Simulation summary

reaction Mo(PhMe)2(g) + 6 CH3CH2OH(g) → Mo(s) + 6 CH3CHO(g) + 7 C2H4(g) by r2SCAN+rVV10//rev-vdW-DF2 (remark: this method missed its lab check, putting depositions too far uphill) → electronic energy change of the reaction, ΔE 7.40 eV, reaction free energy ΔG(T = 200 °C, pi = 1 bar for each gas) 1.42 eV, reaction free energy ΔG(T = 300 °C, pi = 1 bar for each gas) 0.36 eV, reaction free energy ΔG(T = 400 °C, pi = 1 bar for each gas) -0.70 eV
reaction Ru(C6H6)(chd)(g) + 5 CH3CH2OH(g) → Ru(s) + 5 CH3CHO(g) + 6 C2H4(g), chd: 1,3-cyclohexadiene by RPBE//rev-vdW-DF2 (remark: this method missed its lab check, putting depositions too far uphill) → electronic energy change of the reaction, ΔE 3.09 eV, reaction free energy ΔG(T = 200 °C, pi = 1 bar for each gas) -1.94 eV, reaction free energy ΔG(T = 300 °C, pi = 1 bar for each gas) -2.83 eV, reaction free energy ΔG(T = 400 °C, pi = 1 bar for each gas) -3.72 eV
conversion of one RhF6(g) with 3 CH3CH2OH(g) to Rh(s), releasing 3 CH3CHO(g) and 6 HF(g) by rev-vdW-DF2 (remark: this method missed its lab check, putting depositions too far uphill) → electronic energy change of the reaction, ΔE -4.65 eV, reaction free energy ΔG(T = 200 °C, pi = 1 bar for each gas) -8.58 eV, reaction free energy ΔG(T = 300 °C, pi = 1 bar for each gas) -9.31 eV, reaction free energy ΔG(T = 400 °C, pi = 1 bar for each gas) -10.04 eV
the reaction WCl5(g) + 9/2 SiH2Cl2(g) → WSi2(s) + 5/2 SiCl2(g) + 9 HCl(g) by optB88-vdW//rev-vdW-DF2 (remark: this method missed its lab check, putting depositions too far uphill) → electronic energy change of the reaction, ΔE 6.92 eV, reaction free energy ΔG(T = 200 °C, pi = 1 bar for each gas) 2.94 eV, reaction free energy ΔG(T = 300 °C, pi = 1 bar for each gas) 2.17 eV, reaction free energy ΔG(T = 400 °C, pi = 1 bar for each gas) 1.40 eV